Calculated properties

- Ti2Co4AlIr [P4/mmm]: r²SCAN-L (remark: doubtful: it includes the strain energy of another functional's geometry) formation energy -0.5 eV/atom